## Zr2ScPt3Pd3In3 (Imm2, #44)
GAM results
DOS near E_F (about ±0.4 eV): 0.601 states/eV per atom